Formula; Case; Functional; Remark; Energy required to break the bond at T = 0 K [eV]
gas-phase dissociation NiPr2 → NiPr + iPr; parent molecule: diisopropylaminyl radical; PBE0-D3(BJ)//ωB97X-D3(BJ); not checked against measurements; 2.97
gas-phase dissociation AlMe(SiMe3) → Al(SiMe3) + CH3; -; CCSD(T)//ωB97X-D3(BJ); not checked against measurements; 2.15
gas-phase dissociation LaCl3(OMe2) → LaCl2(OMe2) + Cl; -; PBE0-D3(BJ)//ωB97X-D3(BJ); not checked against measurements; 5.48
dissociation of BFBr2 into BFBr and Br in the gas phase; -; PBE0-D3(BJ)//ωB97X-D3(BJ); not checked against measurements; 4.27
dissociation of YCl3(NH3) into YCl2(NH3) and Cl in the gas phase; -; ωB97M-V//ωB97X-D3(BJ); not checked against measurements; 5.74
cleavage of the CH2SiH3–SiH3 bond in gas-phase CH2(SiH3)2; parent molecule: 1,3-disilapropane; r²SCAN-D4//ωB97X-D3(BJ); not checked against measurements; 3.41
the gas-phase dissociation TiI2 → TiI + I; -; PBE0-D3(BJ)//ωB97X-D3(BJ); not checked against measurements; 3.58
dissociation of W(O)H2 into W(O)H and H in the gas phase; -; PBE0-D3(BJ)//ωB97X-D3(BJ); not checked against measurements; 3.22